First-principles data

Compound, Space group, Method, Remark, Result
Rh7Ga, Fm-3m, r²SCAN, "metallic, and in good metals electrons carry most of the heat", "κe (Wiedemann–Franz, 300 K) 91 W/(m K); bulk/shear modulus ratio 1.97; longitudinal elastic wave velocity (vl) 6.07 km s⁻¹; transverse sound velocity 3.34 km s⁻¹; average speed of sound 3.72 km s⁻¹; Debye temperature 463 K; κL,min 1.2 W/(m K)"
Mg4CrRh5, P4/mmm, r²SCAN, -, ρλ along the worst axis 21.7 ×10⁻¹⁶ Ω m²
Y4Bi2PTe, P2/m, r²SCAN+rVV10, -, real part of the dielectric function at 633 nm 8.1; imaginary dielectric function ε2(633 nm) 9.0
Sr2Ca2Bi2S, I4/mmm, r²SCAN+rVV10, -, bulk modulus 39 GPa
Sc4Co2IrCu, R-3m, r²SCAN, -, Co-projected spin moment magnitude from a calculation with spin-orbit coupling 1.45 Bohr magnetons
Na3PbIn3O8, R-3m, r²SCAN, -, average volume of sodium atoms by Bader partitioning 8.4 Å^3; average volume of lead atoms by Bader partitioning 13.6 Å^3; average volume of indium atoms by Bader partitioning 12.1 Å^3; average volume of oxygen atoms by Bader partitioning 15.8 Å^3
TiC5H5Cl3, P2_1/m, r²SCAN+rVV10, -, first-neighbor distance r(C–H) 1.08 Å; first-neighbor distance r(Ti–Cl) 2.23 Å
Fe5Ni4, I4/mmm, r²SCAN, -, intensity reflection coefficient at 450 nm 58 %; intensity reflection coefficient at 550 nm 61 %; intensity reflection coefficient at 633 nm 63 %; intensity reflection coefficient at 650 nm 63 %
Sr2VO4Cl, Pbcm, r²SCAN, -, "bulk/shear modulus ratio 1.66; longitudinal elastic wave velocity (vl) 5.11 km s⁻¹; transverse sound velocity 2.95 km s⁻¹; average speed of sound 3.28 km s⁻¹; Debye temperature 375 K; κL,min 0.90 W/(m K)"
RbCoRuF6, P-1, r²SCAN+U shifted to the HSE06 gap, -, calculated onset energy in excess of the band gap Eg 0.06 eV; photon energy hν at the 10 per micron onset of direct absorption 4.68 eV; α_direct at λ = 589 nm 0.00 per μm; ideal solar cell efficiency for a 0.5 μm thick absorber with direct absorption only 6.6 %
caesium hypophosphite, Pnma, r²SCAN, -, first-neighbor distance r(H–P) 1.42 Å; first-neighbor distance r(P–O) 1.50 Å; first-neighbor distance r(Cs–O) 3.04 Å
CH4N5Cl, Cc, r²SCAN+rVV10, -, first-neighbor distance r(H–N) 1.02 Å; minimum N–N interatomic distance 1.12 Å; first-neighbor distance r(C–N) 1.31 Å; first-neighbor distance r(H–Cl) 2.14 Å
KFeInF6, C2/c, HSE06, -, calculated E_gap 2.79 eV
Cs2Sr2PuO6, C2/m, r²SCAN, -, electron effective mass for density of states calculations 6.4 mₑ; electron effective density of states (Nc) at room temperature 4.1e+20 per cm³; energy difference from the first conduction band to the next with the same spin 0.00 eV; energy separation to the opposite-spin conduction band minimum 0.66 eV; mh* 26 mₑ; hole DOS effective mass 11 mₑ
Ba2Ca2BiPO, I4mm, r²SCAN+rVV10, -, energy above the convex hull 21 meV per atom; E_coh 4.40 eV atom⁻¹; ρ_calc 5.13 g/cc; formation energy E_f calculated with spin–orbit coupling (SOC) -1.845 eV atom⁻¹
SrRh2GaSn, P4/nmm, r²SCAN, -, formation energy from the elements -0.71 eV atom⁻¹